compound & symmetry & system & functional & remark & result \\
\hline
ZnIn$_{2}$PbAs$_{4}$ & I$\bar{4}$2m, #121 & - & r2SCAN meta-GGA & doubtful: differences from other cells or methods may come from unequal k-meshes, smearings or other settings & C44 38.95 GPa \\
Al3BAs3Sb & Amm2 & -2% uniaxial strain along [001] & GGA-PBEsol & - & energy relative to the unstrained structure 2.279 meV per atom; uniaxial stress σ (positive in tension) -1.628 GPa \\
HfZrLiCuSn$_{4}$ & Pmm2, #25 & - & r2SCAN meta-GGA & - & near-Fermi-level density of states (DOS, window half-width ≈ 0.2 eV) 0.453 states/eV per atom \\
Nb2MoWS8 & Pmm2 & - & rVV10 & - & compression modulus 55 GPa \\
PbCdF$_{4}$ & P4/mmm, #123 & - & M06-HF & - & calculated E$_{gap}$ 11.8 eV \\
Sr$_{2}$YO$_{3}$F & P4/nmm, #129 & - & optPBE-vdW & - & effective mass of electrons 0.44 mₑ \\
Ti$_{4}$FeAl$_{5}$ & P4/mmm, #123 & - & OFR2 & - & average volume per atom 15 Å³/atom \\
Ta$_{3}$W$_{13}$ & Amm2, #38 & +2% strain along [010], no Poisson relaxation & PET-MAD-S 1.6 (machine-learned potential) & - & energy relative to the unstrained structure 7.215 meV per atom; uniaxial stress σ (positive in tension) 6.945 GPa \\
Fe$_{2}$AgS$_{4}$ & Fd$\bar{3}$m, #227 & - & r2SCAN meta-GGA & not the ground state & magnetic moment per atom 0.4 μ_B/atom \\
GaNi$_{6}$Si & P4/mmm, #123 & - & GGA-PBEsol & - & average volume per atom 11 Å³/atom \\
CCl$_{2}$F$_{3}$I & Cmce, #64 & - & r2SCAN+D3(BJ)-ATM & doubtful & effective mass of electrons 3.37 mₑ \\
Ba$_{3}$Cu & Cmmm, #65 & in the Ba$_{3}$Ni lattice & DFT-LDA & - & near-Fermi-level density of states (DOS, window half-width ≈ 0.2 eV) 1.361 states/eV per atom; ⟨v$_{F}$⟩ 2.204 10⁵ m/s \\